DFT results

a Ru adatom on V(110) was studied in DFT-PBEsol, where its nearest-neighbor V distance at the lowest-energy site equals 2.23 Å, its adatom height at the lowest-energy site, relative to the outermost atom of the clean surface equals 1.63 Å, its net atomic charge from Bader analysis at the most stable site equals -0.84 e and its absolute value of the Hirshfeld-projected spin moment on the adatom, most stable site equals 0.00 Bohr magnetons.